Calculations on Al5W in P6322 with RPBE + defect scattering theory (remark: not checked against measurements; this defect holds the excess only below a site fraction of about 7e-11 at 400 °C; only the initial slope, as a whole at.% may add far less; may not be converged with the cell's size) yield a residual resistivity per at.% of excess W (dilute limit, with Al vacancy as the compensating defect, at the 6g Al site) of 69.0 μΩ cm.